Computed values

According to DFT (LDA), tetragonal In$_2$Te$_5$ [I4/m, tetragonal] has a mean electron mass of 0.30 m_e. According to DFT-r2SCAN, Ta2Si3C5 [P3m1] (remark: without LO-TO splitting) has a top optical phonon of 819 cm-1. At the DFT-PBEsol level, tetragonal MoFe$_2$AlN [P4/mmm, tetragonal] shows a bulk modulus of 218 GPa. According to DFT-r2SCAN, monoclinic BaSr$_3$C$_8$ [C2, monoclinic] has an energy of formation of -0.20 eV/atom.